Calculated properties

Calculations on the reaction Hf(MeCp)2Me2 → HfC13H17* + CH3* (Hf(MeCp)2Me2 = dimethylbis(methylcyclopentadienyl)hafnium) on amorphous MoO3 with 4.1 OH per nm² (a model of molybdenum's native oxide) (1.46 nm² cell) with rev-vdW-DF2//r2SCAN+rVV10 (remark: not checked against measurements; its electronic state is in doubt; one patch of a glass that a learned potential made; the path was followed in a higher electronic state; the product isn't quite the equation's) yield a reaction energy before product desorption, relative to the separated reactants of -1.88 eV.
Calculations on the reaction WOCl4 → WOCl4* (between the inhibitors) at a full inhibitor layer of butanethiol (bound by BuSH → C4H9S* + ½ H2; 6.1 per nm²), less one molecule per cell, on bare (110) face of tungsten (1.48 nm² cell) with r2SCAN+rVV10 (remark: not checked against measurements; the inhibitors move aside, over an unknown barrier; the reference layer relaxed to a lower form) yield a reaction energy before product desorption, relative to the separated reactants of -3.04 eV.
With optB88-vdW//r2SCAN+rVV10, we obtain for the reaction GaMe3 → GaMe2* + Me* (GaMe3 = trimethylgallium) at a full inhibitor layer of aniline (bound by aniline → C6H6N* + ½ H2; 4.5 per nm²) on clean TiN (100) facet (1.78 nm² cell) (remark: not checked against measurements) a reaction energy before product desorption, relative to the separated reactants of 1.34 eV.
Calculations on the reaction MoO2Cl2 → MoO2Cl* + Cl* at a full inhibitor layer of aniline (bound by aniline → C6H6N* + H*; 1.7 per nm²) on bare amorphous HfO2 (1.19 nm² cell) with optB88-vdW//r2SCAN+rVV10 (remark: not checked against measurements; in the adsorbed product the ligand only bridges to the surface; one patch of a glass that a learned potential made) yield a reaction energy before product desorption, relative to the separated reactants of -1.10 eV.
With r2SCAN+rVV10, we obtain for the reaction Ru(PhEt)(Et-chd) → RuC8H12* + C8H10* (Ru(PhEt)(Et-chd) = (1-ethyl-1,4-cyclohexadiene)(ethylbenzene)ruthenium) on bare (111) face of copper (1.48 nm² cell) (remark: not checked against measurements; a structure isn't fully relaxed) a ΔE, separated reactants → adsorbed products, annealed surface of -1.70 eV.
Calculations on the reaction O-[C5H13O2Si]* + MoCl5 → O-MoCl4* + [C5H13O2Si]Cl* at a full inhibitor layer of trimethoxy(propyl)silane (bound by Si(nPr)(OMe)3 + H* → SiC5H13O2* + CH4O; 2.3 per nm²), less one molecule per cell, on hydroxylated monoclinic ZrO2(-111), with 4.5 bridging OH per nm² (1.33 nm² cell) with rev-vdW-DF2//r2SCAN+rVV10 (remark: not checked against measurements; other bonds change too) yield a reaction energy before product desorption, relative to the separated reactants of -2.16 eV.
Calculations on the reaction HfCl4 → HfCl3* + Cl* at a full inhibitor layer of aniline (bound by aniline + OH* → C6H6N* + H2O; 4.9 per nm²), less one molecule per cell, on (0001) facet of wurtzite-type ZnO bearing 5.6 bridging hydroxyl (OH) groups per square nanometer (1.44 nm² cell) with r2SCAN+rVV10 (remark: not checked against measurements; a product has no bond to the surface, and might desorb; a surface atom is drawn up, over an unknown barrier; other bonds change too; the polar slab has an unscreened field) yield a reaction energy before product desorption, relative to the separated reactants of -1.38 eV.
With r2SCAN+rVV10, we obtain for the reaction MoCl5 → MoCl5* (in which the surface's Si-Si bond parts) on H/Si(110) (1 H on each first-layer Si) (1.25 nm² cell) (remark: not checked against measurements) a reaction energy before product desorption, relative to the separated reactants of -0.02 eV.
Calculations on the reaction GeCl4 → GeCl3* + Cl* (opening one of the surface's Si-Ge bonds) on Si$_{0.5}$Ge$_{0.5}$(100)-(2×1) slab with one Cl adsorbed on each atom of the surface dimers (1.22 nm² cell) with optB88-vdW//r2SCAN+rVV10 (remark: not checked against measurements; one random arrangement of the alloy) yield a reaction energy before product desorption, relative to the separated reactants of 0.48 eV.
Calculations on the reaction [C8H17O3P]H* + Hf(NMe2)4 → [C8H17O3P]Hf(NMe2)3* + HNMe2 (Hf(NMe2)4 = tetrakis(dimethylamido)hafnium) at a full inhibitor layer of octylphosphonic acid (bound by OctPO3H2 + OH* → PC8H18O3* + H2O; 4.1 per nm²) on amorphous SiO2 with 4.1 OH per nm² (1.45 nm² cell) with rev-vdW-DF2//r2SCAN+rVV10 (remark: not checked against measurements; a product has no bond to the surface, and might desorb; one patch of a glass that a learned potential made; the slab has a lower form) yield a reaction energy before product desorption, relative to the separated reactants of 1.42 eV.
With rev-vdW-DF2//r2SCAN+rVV10, we obtain for the reaction Ru(chd)(CO)2* + H2 → Ru(chd)(CO)2(H2) (which leaves the surface) on amorphous Ta2O5 with 4.7 OH per nm², carrying the product of Ru(chd)(CO)3 → Ru(chd)(CO)2* + CO (1.27 nm² cell) (remark: not checked against measurements; one patch of a glass that a learned potential made; the precursor's own reaction is doubtful; the slab has a lower form) a reaction energy before product desorption, relative to the separated reactants of -0.16 eV, an overall reaction energy, separated reactants to separated products of 0.66 eV and a by-product desorption energy of 0.82 eV.
Calculations on the reaction MoO2Cl2 → MoO2Cl* + Cl* at a full inhibitor layer of 3-hexyne (bound by hexyne + H* → C6H11*; 2.8 per nm²) on wurtzite CoO(0001) with 5.7 bridging OH per nm² (a model of cobalt's native oxide) (1.40 nm² cell) with rev-vdW-DF2//r2SCAN+rVV10 (remark: not checked against measurements; other bonds change too; this method nearly closes the oxide's gap) yield a reaction energy before product desorption, relative to the separated reactants of -0.95 eV.
With rev-vdW-DF2//r2SCAN+rVV10, we obtain for the reaction N-H* + HfCl4 → N-HfCl3* + HCl at a full inhibitor layer of (3-aminopropyl)triethoxysilane (bound by APTES → SiC9H22NO3* + H*; 1.7 per nm²) on non-crystalline Si$_3$N$_4$ with 4.3 surface NH$_2$ and 4.3 surface NH per square nanometer (1.16 nm² cell) (remark: not checked against measurements; its edge-sharing tetrahedra may be unusually reactive; one patch of a glass that a learned potential made; other bonds change too; the reference layer relaxed to a lower form; the slab has a lower form) a reaction energy before product desorption, relative to the separated reactants of -0.77 eV and an overall reaction energy, separated reactants to separated products of 0.04 eV.
Calculations on the reaction MoO2Br2 → MoO2Br* + Br* at a full inhibitor layer of butanethiol (bound by BuSH → C4H9S* + ½ H2; 5.9 per nm²) on bare Mo(110) (1.54 nm² cell) with r2SCAN+rVV10 (remark: not checked against measurements; other bonds change too; the inhibitors move aside, over an unknown barrier) yield a reaction energy before product desorption, relative to the separated reactants of -2.53 eV.
Calculations on the reaction C4H12NSi* + NH3 → C4H14N2Si + H* at a full inhibitor layer of bis(dimethylamino)dimethylsilane (bound by SiMe2(NMe2)2 → SiC4H12N* + C2H6N*; 1.3 per nm²) on bare cubic TaN(100), distorted (1.54 nm² cell) with r2SCAN+rVV10 (remark: this method missed its lab check on layers' densities and losses; a structure isn't fully relaxed; its electronic state is in doubt; the ideal slab's distortion is peculiar to this cell) yield an overall reaction energy, separated reactants to separated products of 1.44 eV.
Calculations on the reaction O-[C6H11]* + HfCl4 → O-HfCl3* + [C6H11]Cl at a full inhibitor layer of 3-hexyne (bound by hexyne + H* → C6H11*; 2.7 per nm²) on amorphous WO$_3$ slab with a surface OH density of 4.1 per nm², modeling the native oxide on tungsten (1.46 nm² cell) with optB88-vdW//r2SCAN+rVV10 (remark: not checked against measurements; one patch of a glass that a learned potential made) yield a reaction energy before product desorption, relative to the separated reactants of -0.06 eV.
With HSE06-D3(BJ)//r2SCAN+rVV10, we obtain for the reaction HfCl4 → HfCl3* + Cl* at a full inhibitor layer of aniline (bound by aniline + OH* → C6H6N* + H2O; 3.3 per nm²) on hydroxylated hexagonal La2O3(0001), with 10.0 OH per nm² (1.20 nm² cell) (remark: not checked against measurements; a surface atom is drawn up, over an unknown barrier; other bonds change too; the slab has a lower form; the surface has many forms, and lower ones may exist) a reaction energy before product desorption, relative to the separated reactants of -1.39 eV.
With r2SCAN+rVV10, we obtain for the reaction Si-H* + Hf(NEtMe)4 → Si-NEtMe* + HfH(NEtMe)3 (Hf(NEtMe)4 = tetrakis(ethylmethylamido)hafnium) on 4H-SiC(0001) slab with every top-layer silicon atom terminated by one hydrogen atom (1.56 nm² cell) (remark: not checked against measurements; on the hexagonally stacked one of this polytype's two terraces; the gaseous product is hardly bound there) a reaction energy before product desorption, relative to the separated reactants of 1.73 eV.
Calculations on the reaction Ge-H* + B2H6 → Ge-B2H5* + H2 on Ge(100)-(2×1), with one H on each dimer atom (1.28 nm² cell) with ωB97M-V//r2SCAN+rVV10 (remark: not checked against measurements; other bonds change too) yield a reaction energy before product desorption, relative to the separated reactants of -0.11 eV, an overall reaction energy, separated reactants to separated products of -0.04 eV and a by-product desorption energy of 0.07 eV.
Calculations on the reaction N-H* + MoO2Br2 → N-MoO2Br* + HBr on AlN(0001) with 3/4 ML NH$_2$ and 1/4 ML NH$_3$ on the top-layer Al atoms (1.00 nm² cell) with ωB97M-V//r2SCAN+rVV10 (remark: not checked against measurements; the polar slab has an unscreened field) yield an energy of the separated products relative to the separated reactants, with surface annealing of -0.25 eV.
Calculations on the reaction RuCp2 → C10H9Ru* + H* (by C-H scission; RuCp2 = bis(cyclopentadienyl)ruthenium) on bare Co(0001) (0.84 nm² cell) with r2SCAN+rVV10 (remark: not checked against measurements) yield a ΔE, separated reactants → adsorbed products, annealed surface of -1.42 eV.
Calculations on the reaction CCTBA → CCTBA* (between the inhibitors; CCTBA = dicobalt hexacarbonyl tert-butylacetylene) at a full inhibitor layer of (dimethylamino)trimethylsilane (bound by SiMe3(NMe2) → SiC5H14N* + ½ H2; 1.9 per nm²) on bare (0001) face of ruthenium (1.57 nm² cell) with rev-vdW-DF2//r2SCAN+rVV10 (remark: not checked against measurements; other bonds change too; the inhibitors move aside, over an unknown barrier) yield a reaction energy before product desorption, relative to the separated reactants of -3.17 eV.
Calculations on the reaction Ru(acac)2(CO)2 → Ru(acac)(CO)2* + acac* (Ru(acac)2(CO)2 = bis(acetylacetonato)dicarbonylruthenium) on bare Pt(111) (1.67 nm² cell) with r2SCAN+rVV10 (remark: not checked against measurements) yield a reaction energy before product desorption, relative to the separated reactants of -3.08 eV.
Calculations on the reaction O-H* + hexyne → O-(hexyne·H)* (with one of the surface's O pulled off it and onto the C; hexyne = 3-hexyne) on Cu2O(100) with 5.6 bridging OH per nm² (a model of copper's native oxide) (1.43 nm² cell) with optB88-vdW//r2SCAN+rVV10 (remark: not checked against measurements) yield a reaction energy before product desorption, relative to the separated reactants of -1.40 eV.